- Hf2Ta5MoC6 (P1), neutral Ta vacancy (site 4 of 5), 28-atom cell: r2SCAN meta-GGA average DOS within approximately ±0.4 eV of the Fermi level 0.308 states/eV per atom
- ordered TaW0.5Mo0.5Se4 (P1, No. 1): r2SCAN+rVV10 lattice parameter a 3.384 Å, unit-cell edge length b 5.864 Å, lattice constant c 13.39 Å
- Ag4Cu (P4/mmm, No. 123): SevenNet-0 (machine-learned potential) V/N 16.9 A^3/atom
- Cr2Pd9Sb (P4/mmm, No. 123), neutral vacant Pd site (site 4 of 4), 24-site supercell: r2SCAN meta-GGA avg. 1NN radial relaxation around the defect (+ outward, − inward) -0.041 Å, maximum atomic displacement in the host lattice 0.182 Å
- Ti2NbPd (P4/mmm, No. 123), neutral vacant Nb site, 32-site supercell: DFT (PBEsol) average DOS within approximately ±0.4 eV of the Fermi level 1.071 states/eV per atom
- ordered ScSe0.5S0.5 (11-20) (P63/mmc, No. 194), 5.5 Å thick film: r2SCAN meta-GGA workfunction 2.91 eV
- Ni4Ga3Ge (R3, No. 146), neutral vacant Ge site, 32-atom cell, μi = μi(pure element): DFT (PBEsol) ΔEf 2.08 eV
- K2MgGeS4 (I-42m), (100) surface, 11.4 Å film: mBEEF (remark: doubtful: it includes the strain energy of another functional's geometry) surface energy per unit area 0.25 J m⁻²